First-principles data

orthorhombic LiSiNO (Pmmn, orthorhombic) by DFT-PBEsol → ρ_calc 3.569 g/cm3, average nearest-neighbor distance 1.865 Å, lattice parameter along the a axis 2.712 Å, length of lattice vector b 3.834 Å, c-axis length 5.819 Å, average distance from the Si site to its 6 nearest neighbors 1.873 Å
B2 CdCa by DFT-r2SCAN → ρ_calc 4.555 g/cm3, average nearest-neighbor distance 3.305 Å, lattice parameter along the a axis 3.817 Å, d_min(Cd–any atom) 3.305 Å; vs measured: a = 3.83 Å (bcc)
KSbF6 (Fm-3m), +1% uniaxial strain along [001] by DFT-PBEsol → ρ_calc 2.443 g/cm3, average nearest-neighbor distance 1.995 Å, shortest F–neighbor distance in the first coordination shell 1.907 Å, longest F bond length in the first coordination shell 1.907 Å, avg. transverse strain εT -0.070 %; vs measured: unstrained KSbF6 (cubic, Ia-3): density 3.457 g/cm³
tetragonal Zn₄Li₅Ta (P4/mmm, tetragonal) by DFT-r2SCAN → ρ_calc 5.208 g/cm3, average nearest-neighbor distance 2.647 Å, lattice parameter along the a axis 2.647 Å, c-axis length 21.72 Å, average distance from the Li site to its 12 nearest neighbors 2.795 Å
V10NbW (P2/m) by DFT-r2SCAN → ρ_calc 7.827 g/cm3, average nearest-neighbor distance 2.546 Å
rhombohedral Al₂Sr₃O₆ (R-3c, rhombohedral) by DFT-r2SCAN → ρ_calc 4.072 g/cm3, average nearest-neighbor distance 1.912 Å, lattice parameter along the a axis 9.761 Å, c-axis length 12.24 Å, average distance from the Al site to its 3 nearest neighbors 1.696 Å
tetragonal GaFe₈N₄ (I4/m, tetragonal) by DFT-r2SCAN → ρ_calc 7.462 g/cm3, average nearest-neighbor distance 1.947 Å, lattice parameter along the a axis 9.472 Å, c-axis length 2.840 Å, average distance from the Fe site to its 3 nearest neighbors 1.939 Å
orthorhombic Ag₂B (Immm, orthorhombic), at 4 GPa by DFT-r2SCAN → ρ_calc 8.835 g/cm3, average nearest-neighbor distance 2.398 Å, average distance from the Ag site to its 3 nearest neighbors 2.399 Å
tetragonal CoNi₃Mn (I4mm, tetragonal) by DFT-r2SCAN (remark: doubtful: the cells may be in different spin or electronic states, so their differences needn't come from the stated change) → ρ_calc 8.447 g/cm3
tetragonal Al₂CaTe₄ (P-42m, tetragonal) by DFT-HSE06 → ρ_calc 3.882 g/cm3, average nearest-neighbor distance 2.697 Å, lattice parameter along the a axis 5.973 Å, c-axis length 7.247 Å, average distance from the Ca site to its 4 nearest neighbors 3.053 Å
Lu4Pd5In (P4/mmm) by DFT-r2SCAN → ρ_calc 11.47 g/cm3, average nearest-neighbor distance 2.925 Å, lattice parameter along the a axis 3.400 Å, c-axis length 16.86 Å, average distance from the Lu site to its 8 nearest neighbors 2.954 Å
triclinic C₂₆H₈Cl₂F₁₄N₂O₄ (P-1, triclinic) by r2SCAN+D3(BJ) → ρ_calc 1.989 g/cm3, average nearest-neighbor distance 1.282 Å, lattice parameter along the a axis 5.281 Å, d_avg (Cl site to first-shell neighbours) 1.729 Å
tetragonal BiCuS₂ (I-42d, tetragonal) by DFT-r2SCAN → ρ_calc 5.778 g/cm3, average nearest-neighbor distance 2.417 Å, lattice parameter along the a axis 5.856 Å, average distance from the Bi site to its 4 nearest neighbors 2.733 Å; vs measured: BiCuS2 (emplectite, Pnma): density 6.38 g/cm³ (298 K, specific gravity)
monoclinic Al₇InAs₇P (Cm, monoclinic) by DFT-HSE06 → ρ_calc 3.852 g/cm3, average nearest-neighbor distance 2.445 Å, lattice parameter along the a axis 13.38 Å, length of lattice vector b 4.029 Å, c-axis length 13.95 Å, conventional-cell β 100.0 °
tetragonal ScN (P4₂/mnm, tetragonal) by DFT-r2SCAN → ρ_calc 3.280 g/cm3, average nearest-neighbor distance 2.098 Å, lattice parameter along the a axis 5.767 Å, c-axis length 3.590 Å, average distance from the Sc site to its 4 nearest neighbors 2.107 Å; vs measured: ScN (phase not stated): density 4.21 g/cm³ (theoretical density, cubic)
stannite SnCdCu₂S₄ (I-42m, tetragonal) by DFT-PBEsol → ρ_calc 4.865 g/cm3, average nearest-neighbor distance 2.335 Å, lattice parameter along the a axis 5.537 Å, c-axis length 10.83 Å, average distance from the Cd site to its 4 nearest neighbors 2.528 Å; vs measured: density 4.75 g/cm³ (tetragonal, experimental), a = 5.586 Å (tetragonal)